First-principles data

The reaction PH2C(CH3)3(g) → PHC(CH3)3* + H* (dissociative adsorption) at the two atoms of one dimer (bare Si and bare Si) on otherwise chlorine-terminated Si(001) 2x1 surface (surface cell area 2.36 nm²) was studied in HSE06-D3(BJ)//r2SCAN+rVV10 (remark: not checked against measurements), where its adsorption energy before reaction (negative if bound) equals -2.27 eV and its reaction energy (from the separated reactants to the product) equals -2.45 eV.